Simulation summary

r2SCAN meta-GGA run on underdense amorphous InGaZnO4 of density 5.24 g/cm³, Zn atom (bonded to 4 O; 2.83 Å from the defect) at interstitial H (charge -1; as H on metal; nearest metals In at 1.8 Å, In at 1.9 Å, Zn at 2.8 Å, Zn at 3.0 Å and Zn at 3.3 Å) (remark: such values missed their lab check; a learned potential made the glass; usually not the lowest form at this charge; includes a lasting rearrangement of the glass; the sign means little, as η is near 1) finished: zinc-67 quadrupolar coupling C_Q = -22.7 MHz, quadrupolar asymmetry = 0.96